CaLa₂S₄ (calcium lanthanum sulfide) in I-42d, -2% biaxial strain in the (001) plane by SevenNet-0 (machine-learned potential) -> strain energy per atom 7.671 meV atom⁻¹, direction-averaged in-plane stress σip (positive for tension) -2.744 GPa